Q: What does HSE06 give for ordered Ga1.5Al0.5NP (space group R3m, no. 160) (remark: doubtful: it includes the strain energy of another functional's geometry)?
A: The formation energy per atom is -0.33 eV atom⁻¹.

Q: What does r²SCAN give for Ge1 Te1 U1 (space group I4/mmm, no. 139) (remark: doubtful: it includes the strain energy of another functional's geometry)?
A: The formation energy per atom is -0.69 eV atom⁻¹.